First-principles data

## HfZn2O4 [I41/amd], P on the O site, 1 in 16
PBEsol results
calculated gap between filled and empty levels: 0.000 eV

## PbSn2SSe2 [P3m1], Bi substituting for Sn (next to 3 S and 3 Se), 12.5% Bi
r²SCAN results
calculated gap between filled and empty levels: 0.000 eV

## InGaAsSb [Pmm2], Ge on the Ga site, 25% Ge
LDA (VWN) results
calculated gap between filled and empty levels: 0.000 eV

## BiTe [P-3m1], Sn on the Bi site (site 1 of 3), 1 in 18
LDA results
calculated gap between filled and empty levels: 0.000 eV

## ordered Si0.25Ge0.75O2 [C2], Cl on the O site (site 2 of 4), 12.5% Cl
HSE06 results
calculated gap between filled and empty levels: 1.859 eV
net spin moment of the cell: 1 μB
largest spin moment on one atom: 0.361 μB

## AlIn5As2Sb4 [P3m1], S on the Sb site (site 3 of 4), 1 in 16
PBE results
calculated gap between filled and empty levels: 0.000 eV

## BP [P-6m2], neutral B-on-P antisite (site 2 of 2), 36-atom cell
HSEsol results
calculated gap between filled and empty levels: 0.192 eV
net spin moment of the cell: 0.012 μB
largest spin moment on one atom: 0.002 μB

## wurtzite Si0.5Ge0.5 [P63mc], As on the Ge site, 25% As
PBE0 results
calculated gap between filled and empty levels: 0.000 eV

## SnSi2Ge3 [P3m1]
PBEsol results
calculated gap between filled and empty levels: 0.000 eV

## Al5GaSb6 [P3m1], neutral Sb self-interstitial, 36-atom cell
r²SCAN results
remark: doubtful: the moment doesn't fit the electron count, so bands are partly filled on this k-mesh
calculated gap between filled and empty levels: 0.000 eV

## In3As2Sb [Cm]
vdW-DF-C09 results
calculated gap between filled and empty levels: 0.000 eV

## Ge5Si3 [P3m1]
PBEsol results
calculated gap between filled and empty levels: 0.191 eV

## AlIn2P3 [P3m1], S on the P site (next to 1 Al and 3 In), 1 in 12
RPBE results
calculated gap between filled and empty levels: 0.000 eV

## Ga2In2As3P [Fmm2], neutral As-on-P antisite, under -1% of biaxial strain in the (010) plane ({100} on the underlying tetragonal axes), 32-atom cell
PBE+D3(BJ) results
calculated gap between filled and empty levels: 0.000 eV

## Be2Cd2S3Te [P3m1]
AM05 results
calculated gap between filled and empty levels: 0.000 eV

## AlIn5N6 [P3m1]
PBE+D3(BJ) results
calculated gap between filled and empty levels: 0.094 eV

## ordered In0.25Al0.75As [Amm2], neutral In-on-As antisite (next to 4 Al), 32-atom cell
PBE results
remark: doubtful: the moment doesn't fit the electron count, so bands are partly filled on this k-mesh
calculated gap between filled and empty levels: 0.000 eV

## In2AlN3 [P3m1], C substituting for N (site 1 of 6), 16.7% C
r²SCAN results
calculated gap between filled and empty levels: 0.000 eV

## HfSe2, P substituting for Se in a sheet, under -0.8% of biaxial strain in its plane, 7.14% P
HSE06 results
calculated gap between filled and empty levels: 0.000 eV

## ZrSe2 [P-3m1], Lu on the Zr site, under +0.75% of biaxial strain in the (0001) plane, 11.1% Lu
PBE+D3(BJ) results
calculated gap between filled and empty levels: 0.000 eV

## In4SbP3 [P-43m], N substituting for P, 1 in 12
PBE0 results
remark: doubtful: the run may have ended in a false, metastable or unconverged electronic or spin state
calculated gap between filled and empty levels: 0.157 eV

## Mo2SSe2Te [P3m1], P substituting for Se (site 1 of 2), 1 in 8
vdW-DF results
calculated gap between filled and empty levels: 0.000 eV

## In3Ga2As5 [Cm], neutral Ga-on-In antisite (site 3 of 3), 30-atom cell
PBE results
calculated gap between filled and empty levels: 0.000 eV

## Ge7Si [P3m1], Mn substituting for Si, 1 in 4
PBEsol+U results
remark: doubtful: the moment doesn't fit the electron count, so bands are partly filled on this k-mesh
calculated gap between filled and empty levels: 0.000 eV

## Sn2SbCl [R-3m], Bi on the Sb site, 1 in 7
HSE06 results
calculated gap between filled and empty levels: 0.000 eV

## ordered In0.5Ga0.5Sb [P3m1], Cd on the In site, 1 in 9
LDA results
calculated gap between filled and empty levels: 0.000 eV

## Ba3Si4 [P42/mnm], Cs on the Ba site (site 2 of 3), 1 in 12
r²SCAN results
calculated gap between filled and empty levels: 0.000 eV

## TiZr2HfO8 [P-42m], N on the O site (3-fold site), 12.5% N
HSE03 results
calculated gap between filled and empty levels: 2.489 eV
net spin moment of the cell: 1 μB
largest spin moment on one atom: 0.556 μB

## CdSrNa2Sb2 [Pmc21], neutral Cd-on-Sr antisite, 24-atom cell
AM05 results
calculated gap between filled and empty levels: 0.113 eV

## Sc2YN3 [P4/mmm], Se on the N site (next to 6 Sc), 8.33% Se
LDA results
calculated gap between filled and empty levels: 0.000 eV

## SnTiS4 [P-3m1], In substituting for Ti, 1 in 4
r²SCAN+rVV10 results
calculated gap between filled and empty levels: 0.000 eV

## NbAsP [C2/m]
PBE results
calculated gap between filled and empty levels: 0.000 eV